{"compound": "gas-phase reaction AlCl2(OAc) → AlCl2 + OAc", "method": "PBE0-D3(BJ)", "remark": "not checked against measurements", "bond dissociation enthalpy at 298 K [kJ/mol]": 546.6, "reaction entropy at 298 K and 1 bar [J/(mol K)]": 192}